BCl₃ adsorbate on a fluorinated wz-ZnO(0001) slab with 5.6 bridging F per nm², intact molecule, surface coverage 0.92 nm^-2 by RPBE-D3//r²SCAN+rVV10 (remark: not checked against measurements; the slab has an unscreened polarization field; a bond of the surface opens) => E_slab+ads − E_slab − E_ads,free -1.83 eV
Al(C₂H₅)₂(acetylacetonate) adsorbed on Al/Ru-terminated RuAl(110), acac: acetylacetonate by optB88-vdW//rev-vdW-DF2 (remark: the same calculation in rev-vdW-DF2 missed its lab check) => chemisorption or physisorption energy (negative if bound) -2.41 eV, formation energy ΔEf with respect to solid aluminum and gaseous CH₄, H₂O and H₂ 3.43 eV
AlEt3 adsorbed on bare GaAs(110), intact molecule, surface coverage 0.74 nm^-2 by ωB97M-V//r²SCAN+rVV10 (remark: the same calculation in r2SCAN+rVV10 missed its lab check; partly dissociated, with a bond stretched by over 18%; counts from the monomer, though the vapour can be largely dimers) => E_slab+ads − E_slab − E_ads,free -1.63 eV
Zn atom adsorbed on Ru(0001) at a Zn precoverage of 15.7 nm⁻², surface cell area 1.59 nm² by optB88-vdW//rev-vdW-DF2 (remark: the same calculation in rev-vdW-DF2 missed its lab check on clean surfaces) => chemisorption or physisorption energy (negative if bound) -0.55 eV
PH3 adsorbed on fluorinated α-Al2O3(0001), with 5.1 terminal F and 5.1 bridging F per nm², coverage 0.73 per nm², intact by r²SCAN+rVV10 (remark: not checked against measurements) => E_slab+ads − E_slab − E_ads,free -0.75 eV
PH₃ adsorbed on α-quartz SiO₂(101̄0) with 7.6 vicinal silanols per nm², intact molecule, surface coverage 0.76 nm^-2 by HSE06-D3//r²SCAN+rVV10 (remark: the same calculation in r2SCAN+rVV10 missed its lab check) => E_slab+ads − E_slab − E_ads,free -0.37 eV
CH₃ adsorbed on Ir(111) with a precoverage of 7.8 CO nm⁻², surface cell area 1.03 nm² by rev-vdW-DF2 (remark: this method missed its lab check on clean surfaces; the layer rearranges into a higher form than its reference, and a lower one may exist) => chemisorption or physisorption energy (negative if bound) -1.79 eV, ΔE_ads relative to the clean surface (positive = weaker adsorption) 0.43 eV
PF₃ on Al/Rh-terminated RhAl(110) with 7.9 preadsorbed P atoms/nm², surface cell area 1.01 nm² by optB88-vdW//rev-vdW-DF2 (remark: the same calculation in rev-vdW-DF2 missed its lab check on clean surfaces; the layer has a lower arrangement that the search missed; the search may have missed a lower arrangement of the layer) => chemisorption or physisorption energy (negative if bound) -0.48 eV
MoOCl₃* on Si-terminated Mo₃Si(110) precovered with 17.7 Si*/nm², surface cell area 1.35 nm² by RPBE//rev-vdW-DF2 (remark: the same calculation in rev-vdW-DF2 missed its lab check on clean surfaces; the surface itself rearranges; an adsorbed state may be short-lived; the search may have missed a lower arrangement of the layer) => chemisorption or physisorption energy (negative if bound) -1.13 eV, ΔE_ads relative to the clean surface (positive = weaker adsorption) 0.07 eV
atomic Cl adsorbed on Si-terminated tetragonal MoSi2(112) precovered with 5.6 I per nm², 1.24 nm² cell by optB88-vdW//rev-vdW-DF2 (remark: the same calculation in rev-vdW-DF2 missed its lab check on clean surfaces; the surface itself rearranges; the search may have missed a lower arrangement of the layer) => chemisorption or physisorption energy (negative if bound) -2.97 eV, ΔE_ads relative to the clean surface (positive = weaker adsorption) 0.80 eV
GaMe3 adsorbed on diamond(111), with one H on each top C atom, intact molecule, surface coverage 1.14 nm^-2 by r²SCAN+rVV10 (remark: not checked against measurements) => E_slab+ads − E_slab − E_ads,free -0.46 eV
NO adsorbed on the (111) face of rhodium already covered with 1.9 cyclopentadienyl ligands per square nanometer, surface cell area 1.57 nm² by rev-vdW-DF2 (remark: this method missed its lab check on clean surfaces) => chemisorption or physisorption energy (negative if bound) -2.80 eV
MoCl₅ adsorbed on a freestanding MoS₂ monolayer with one S vacancy per 16 top-layer S sites, intact molecule, surface coverage 0.72 nm^-2 by rev-vdW-DF2//r²SCAN+rVV10 (remark: not checked against measurements; the gap nearly closes, so it's sensitive to the cell and method; at best metastable, as a reacted form is lower in r2SCAN+rVV10) => E_slab+ads − E_slab − E_ads,free -0.55 eV
RuO₄ on fluorinated cubic bixbyite In₂O₃(111) with F_br at 3.4 nm⁻², intact molecule, surface coverage 0.56 nm^-2 by rev-vdW-DF2//r²SCAN+rVV10 (remark: not checked against measurements) => E_slab+ads − E_slab − E_ads,free -0.65 eV
Mo(PhMe)2 adsorbed on Mo(110) precovered with 9.1 H per nm², surface cell area 1.75 nm² by RPBE//rev-vdW-DF2 (remark: the same calculation in rev-vdW-DF2 missed its lab check on clean surfaces) => chemisorption or physisorption energy (negative if bound) 0.48 eV, ΔE_ads relative to the clean surface (positive = weaker adsorption) 0.43 eV
SiH2(NHtBu)2 adsorbed on hydroxylated β-Ga2O3(010), with 5.8 terminal OH and 5.8 bridging OH per nm², intact molecule, surface coverage 0.49 nm^-2 by RPBE-D3//r²SCAN+rVV10 (remark: not checked against measurements) => E_slab+ads − E_slab − E_ads,free -1.02 eV
PF₃ on the Ni/Si-terminated NiSi(010) surface (b < a < c setting) by rev-vdW-DF2 (remark: this method missed its lab check) => chemisorption or physisorption energy (negative if bound) -1.04 eV, E_form (ref. HF(g), PH₃(g), H₂(g)) -2.44 eV
CH₃CHCH₂ adsorbate on a Si/Ti-terminated (131) slab of C54-type TiSi₂ (bulk axes a < b < c) by r²SCAN+rVV10//rev-vdW-DF2 (remark: the same calculation in rev-vdW-DF2 missed its lab check) => chemisorption or physisorption energy (negative if bound) -1.44 eV, ΔE_form (ref. CH₄(g) and H₂(g)) 1.73 eV
Mo(CO)₆ on the bare In₀.₅Ga₀.₅As(110) surface, intact molecule, surface coverage 0.69 nm^-2 by r²SCAN+rVV10 (remark: this method missed its lab check; the alloy is an ordered stand-in) => E_slab+ads − E_slab − E_ads,free -0.58 eV
atomic Cl adsorbed on IrSi(011) (indexed with b < a < c, Si termination) pre-dosed to 7.6 Cl per nm², surface cell area 1.57 nm² by rev-vdW-DF2 (remark: this method missed its lab check on clean surfaces; the layer rearranges into a higher form than its reference, and a lower one may exist) => chemisorption or physisorption energy (negative if bound) -2.52 eV, ΔE_ads relative to the clean surface (positive = weaker adsorption) 1.13 eV
SiH(NMe2)3 adsorbed on bare hexagonal La2O3(0001), intact molecule, surface coverage 0.83 nm^-2 by RPBE-D3//r²SCAN+rVV10 (remark: not checked against measurements) => E_slab+ads − E_slab − E_ads,free -0.91 eV
Co(iPr-dad)2 adsorbed on Co/Si-terminated CoSi(100) precovered with 3.8 I per nm², 1.56 nm² cell, iPr-dad: 1,4-diisopropyl-1,4-diazabutadiene by optB88-vdW//rev-vdW-DF2 (remark: the same calculation in rev-vdW-DF2 missed its lab check on clean surfaces; the search may have missed a lower arrangement of the layer) => chemisorption or physisorption energy (negative if bound) -2.69 eV
SiH₂Cl₂ on Si-terminated TaSi₂(101̄2) with 9.2 Cl atoms per nm² preadsorbed, surface cell area 1.53 nm² by optB88-vdW//rev-vdW-DF2 (remark: the same calculation in rev-vdW-DF2 missed its lab check on clean surfaces; the surface itself rearranges; the layer rearranges into a lower form than its reference; it may split as it lands; may include a further rebuilding of the surface; the layer is metastable) => chemisorption or physisorption energy (negative if bound) -0.43 eV
atomic Cl adsorbed on Al-terminated θ-CuAl2(001) precovered with 6.2 C2H5 per nm², surface cell area 1.46 nm² by rev-vdW-DF2 (remark: this method missed its lab check on clean surfaces; the surface itself rearranges; the layer has a lower arrangement that the search missed) => chemisorption or physisorption energy (negative if bound) -3.34 eV, ΔE_ads relative to the clean surface (positive = weaker adsorption) 0.56 eV